Calculated properties

According to harmonic transition-state theory on optB88-vdW//rev-vdW-DF2, CH2CHCHCH* dissociation to CH2CHCCH* + H* at the (10-15) surface of ruthenium (remark: the same calculation in rev-vdW-DF2 missed its lab check on barriers) has a log10 of the forward rate constant in s⁻¹ (200 °C) of 9.5, a log10 of the forward rate constant in s⁻¹ (300 °C) of 10.1, a log10 of the forward rate constant in s⁻¹ (400 °C) of 10.6 and a log10 of the backward rate constant in s⁻¹ (300 °C, per site at unit coverages) of 5.1.